Simulation summary

* the gas-phase dissociative ionization e⁻ + YCl2(NEtMe) → YCl2⁺ + NEtMe + 2 e⁻: CCSD(T)//ωB97X-D3(BJ) (remark: not checked against measurements) Eth (thermochemical, 0 K) 10.53 eV
* gas-phase ion-pair formation e⁻ + LaCp2H → LaCp2⁺ + H⁻ + e⁻: B2GP-PLYP-D3(BJ)//ωB97X-D3(BJ) (remark: not checked against measurements) Eth (thermochemical, 0 K) 6.91 eV
* gas-phase dissociative electron attachment e⁻ + ScPhCl2 → ScCl2 + Ph⁻: ωB97M-V//ωB97X-D3(BJ) (remark: not checked against measurements; unsure, as CCSD(T) disagrees) Eth (thermochemical, 0 K) 2.30 eV
* gas-phase dissociative electron attachment e⁻ + Sb(tBu)Cl2 → Sb(tBu)Cl⁻ + Cl: CCSD(T)//ωB97X-D3(BJ) (remark: not checked against measurements) Eth (thermochemical, 0 K) 1.93 eV